Within PBEsol, neutral Ga on the Mg site in MgGa5 [R32] (24-atom supercell, Ga-rich conditions) is found to have an E_f of 0.20 eV.

Within HSE06, ilmenite-type ZnTiO3(10-11) [R-3] (film thickness 12.5 Å) is found to have a theoretical band gap E_g of 4.68 eV. Experiment gives bulk ZnTiO3 (R-3) a band gap of 3.06 eV.

Within PET-OMat-S (machine-learned potential), a neutral Se-site vacancy (site 1 of 4) in a sheet of Zr3TaSe8 (36-atom host supercell, chemical potentials taken from the elemental phases) is found to have an E_f of 2.23 eV.

A neutral B interstitial in ordered W0.75Mo0.25N [Pmn21] (32-atom host supercell, chemical potentials taken from the elemental phases) was studied in HSE06 (remark: doubtful: it includes the strain energy of another functional's geometry), where its E_f equals 1.41 eV.

Within LDA, the (001) surface of AuAgIn [P4/nmm] (8.7 Å film) is found to have a density of states within about 0.2 eV of the Fermi energy of 0.327 states/eV per atom.

Within PBEsol+SOC, ZrFe4Si2 [P42/mnm] is found to have a density of states within about 0.4 eV of the Fermi energy of 0.949 states/eV per atom, a largest local magnetic moment (spin contribution) of 0.818 μB and a maximum magnitude of the site-projected orbital moment of 0.028 μB.

Within HISS, Zn substituting for Ni (next to 8 Ni and 4 V) in V4Ni5 [I4/mmm] (1 in 15) is found to have a density of states within about 0.4 eV of the Fermi energy of 0.561 states/eV per atom.

Within BEEF-vdW, HfTiAsP [P-3m1] is found to have a density of states within about 0.2 eV of the Fermi energy of 0.295 states/eV per atom.